- Ga3AlO6 (R3), +2% biaxial strain in the (0001) plane, other dimensions held: LDA hole conductivity effective mass (directional harmonic mean) 1.538 m_e, energy relative to the unstrained structure 13.37 meV per atom, avg. in-plane stress (+ = tension) 11.09 GPa
- cubic rubidium cadmium fluoride: PBEsol (remark: doubtful) hole conductivity effective mass (directional harmonic mean) 0.905 m_e
- Pb2HfZrO6 (P4/mmm, #123): LDA (remark: doubtful) hole conductivity effective mass (directional harmonic mean) 0.714 m_e
- ordered Ta1.5Nb0.5O5 (Pm, #6), [100]–[001] shear strain: +1.5%: PBE (remark: doubtful: the differences between the cells may be largely numerical noise or rounding) hole conductivity effective mass (directional harmonic mean) 2.136 m_e
- GeSiN2O (Cm, #8): LDA (remark: doubtful) hole conductivity effective mass (directional harmonic mean) 2.840 m_e
- Ge2Sc2Te5 (P-3m1, #164): optB88-vdW hole conductivity effective mass (directional harmonic mean) 0.748 m_e
- YLuSi2O7 (C2): PBE hole conductivity effective mass (directional harmonic mean) 2.646 m_e
- open-framework Si (Si24) (Cmcm): PBEsol hole conductivity effective mass (directional harmonic mean) 0.293 m_e [measured: Si (phase not stated): hole mass 0.16 m_e (lowest hole mass)]